First-principles data

GaN, Ga-site K, charge 0, spin 1, about Cs symmetry, nucleus: N with 4 Ga at 1.93 to 1.96 Å, 2.83 Å from the atom with the most spin, mean of 2 alike by HSE06 → ¹⁴N HFC principal value A$_{ii}$ (lowest in magnitude) 1.47 MHz, intermediate-magnitude principal value of the ¹⁴N hyperfine tensor 1.49 MHz, largest-magnitude principal component of the nitrogen-14 hyperfine interaction 5.44 MHz, core-polarization correction to the ¹⁴N Fermi-contact hyperfine coupling -1.25 MHz
AlN, complex formed by Al-site Ti and N-site O, charge 0, spin 1, about Cs symmetry, nucleus: N with 3 Al at 1.85 to 1.86 Å and 1 Ti at 2.14 Å, 2.14 Å from the atom with the most spin by HSE06 → ¹⁴N HFC principal value A$_{ii}$ (lowest in magnitude) -1.70 MHz, intermediate-magnitude principal value of the ¹⁴N hyperfine tensor -2.72 MHz, largest-magnitude principal component of the nitrogen-14 hyperfine interaction -2.92 MHz, core-polarization correction to the ¹⁴N Fermi-contact hyperfine coupling -0.03 MHz